Y2SSe2 (P-6m2) was studied in PBE, where its lattice parameter a equals 4.370 angstrom, its unit-cell parameter c equals 9.052 angstrom, its theoretical density equals 4.079 g cm⁻³, its average nearest-neighbor distance equals 2.771 angstrom and its separation of the closest pair of atoms equals 2.523 angstrom. Within PBEsol, Ga_Mn in Ba2Mn2Bi2O (P63/mmc) (dopant: Ga, 25%) (remark: not the ground state) is found to have a lattice parameter a of 4.776 angstrom, a unit-cell parameter c of 19.61 angstrom, an average nearest-neighbor distance at the doped site of 1.960 angstrom and a relative change in volume per atom of 0.441 %. Within PBE+D3(BJ), Ga4TeSe2S (P3m1) is found to have a lattice parameter a of 3.820 angstrom and a unit-cell parameter c of 15.88 angstrom. Within PBEsol, Fe2CoNi (Pmmm) is found to have a lattice parameter a of 2.475 angstrom, a unit-cell edge length b of 3.487 angstrom, a unit-cell parameter c of 4.986 angstrom, a theoretical density of 8.849 g cm⁻³, an average nearest-neighbor distance of 2.472 angstrom and a separation of the closest pair of atoms of 2.472 angstrom. Y_Ca (next to 2 Se and 4 Te) in Ca4Te3Se (Pm-3m) (1 out of 16) was studied in PBEsol, where its lattice parameter a equals 6.178 angstrom, its mean distance between the dopant and its 6 nearest neighbours equals 3.023 angstrom and its relative change in volume per atom equals -1.010 %. Sb_W (next to 6 Se) in WSSe (P-6m2) (1 out of 12) was studied in PBE+D3(BJ), where its lattice parameter a equals 3.245 angstrom, its unit-cell parameter c equals 24.96 angstrom, its mean distance between the dopant and its 6 nearest neighbours equals 2.709 angstrom and its relative change in volume per atom equals 1.962 %. Hf_Sb in a sheet of GeBiSbTe4 (1 out of 4) was studied in PBEsol, where its lattice parameter a equals 4.216 angstrom, its height difference Δz between the highest and lowest atoms equals 11.01 angstrom, its mean distance between the dopant and its 6 nearest neighbours equals 2.888 angstrom and its per-atom area change ΔA/A0 equals -0.060 %. Within LDA, Sb substituting for Te in Cd2SeTe (P3m1) (1 in 9) is found to have a lattice parameter a of 4.355 angstrom, a unit-cell parameter c of 7.216 angstrom, a mean distance between the dopant and its 4 nearest neighbours of 2.688 angstrom and a relative change in volume per atom of -0.297 %. Within PBE+D3(BJ), Cu substituting for Zn in ZnSiN2 (R3m) (1 in 7) is found to have a lattice parameter a of 3.044 angstrom, a unit-cell parameter c of 15.61 angstrom, a mean distance between the dopant and its 4 nearest neighbours of 1.978 angstrom and a relative change in volume per atom of -0.678 %. Cu_Ag in Ta2AgAl5 (P4/mmm) (1 out of 4) was studied in r2SCAN, where its lattice parameter a equals 3.869 angstrom, its unit-cell parameter c equals 8.574 angstrom, its mean distance between the dopant and its 12 nearest neighbours equals 2.784 angstrom and its relative change in volume per atom equals -1.228 %. Within PBEsol, Sb_Si in Hf2CSi (Pmn21) (1 out of 8) is found to have a lattice parameter a of 3.201 angstrom, a unit-cell edge length b of 7.135 angstrom, a unit-cell parameter c of 5.557 angstrom, a mean distance between the dopant and its 9 nearest neighbours of 2.923 angstrom and a relative change in volume per atom of 2.728 %. Within PBE, ZrSiC2 (P3m1) is found to have a lattice parameter a of 3.323 angstrom and a unit-cell parameter c of 16.84 angstrom. Ti_Sc (site 2 of 3) in Sc5AlN6 (P2/m) (1 out of 10) was studied in PBEsol, where its lattice parameter a equals 5.378 angstrom, its unit-cell edge length b equals 3.101 angstrom, its unit-cell parameter c equals 7.598 angstrom, its mean distance between the dopant and its 6 nearest neighbours equals 2.157 angstrom and its relative change in volume per atom equals -1.761 %. Hf4CN3 (Pm-3m) was studied in PBE, where its lattice parameter a equals 4.563 angstrom. As substituting for Se (next to 4 Pb and 2 Sn) in PbSn4Se5 (I4/mmm) (4% As) was studied in PBE, where its lattice parameter a equals 4.313 angstrom, its unit-cell parameter c equals 30.23 angstrom, its mean distance between the dopant and its 6 nearest neighbours equals 2.950 angstrom and its relative change in volume per atom equals -0.112 %. Within PBEsol, Ga_Si in ZnSiO3 (R32) (1 out of 8) is found to have a lattice parameter a of 4.928 angstrom, a unit-cell parameter c of 12.86 angstrom, a mean distance between the dopant and its 6 nearest neighbours of 1.989 angstrom and a relative change in volume per atom of 1.564 %. Within r2SCAN, P_S (site 2 of 2) in Pb5S4Se (Immm) (dopant: P, 25%) is found to have a lattice parameter a of 4.213 angstrom, a unit-cell edge length b of 5.936 angstrom, a unit-cell parameter c of 21.33 angstrom, a mean distance between the dopant and its 6 nearest neighbours of 2.925 angstrom and a relative change in volume per atom of -2.037 %. Within PBE, Ga5P2Bi3 (Imm2) is found to have a lattice parameter a of 4.263 angstrom, a unit-cell edge length b of 21.64 angstrom and a unit-cell parameter c of 6.027 angstrom. NiSi2 (I4/mcm) ((001) biaxial strain, ε∥ = +0.8%) was studied in PBEsol, where its lattice parameter a equals 5.552 angstrom and its unit-cell parameter c equals 4.809 angstrom. Within PBEsol, Al_Sn (6-fold site) in Pd2AuSn2 (P3m1) (1 out of 12) is found to have a lattice parameter a of 4.417 angstrom, a unit-cell parameter c of 5.586 angstrom, a mean distance between the dopant and its 6 nearest neighbours of 2.599 angstrom and a relative change in volume per atom of -1.472 %. O_N (next to 3 Ge) in Ge3Si3N8 (P-6) (1 out of 16) was studied in PBEsol, where its lattice parameter a equals 7.898 angstrom, its unit-cell parameter c equals 2.997 angstrom, its mean distance between the dopant and its 3 nearest neighbours equals 1.924 angstrom and its relative change in volume per atom equals 1.754 %. WN (P63/mmc) was studied in PBEsol, where its lattice parameter a equals 2.831 angstrom and its unit-cell parameter c equals 11.49 angstrom. Within PBE, Pb2CGe (R3m) is found to have a lattice parameter a of 4.116 angstrom, a unit-cell parameter c of 21.20 angstrom, a theoretical density of 7.994 g cm⁻³, an average nearest-neighbor distance of 2.444 angstrom and a separation of the closest pair of atoms of 2.305 angstrom. Pd2GeSi (Pmn21) was studied in PBEsol, where its lattice parameter a equals 3.435 angstrom, its unit-cell edge length b equals 5.730 angstrom, its unit-cell parameter c equals 6.170 angstrom, its theoretical density equals 8.576 g cm⁻³, its average nearest-neighbor distance equals 2.465 angstrom and its separation of the closest pair of atoms equals 2.425 angstrom.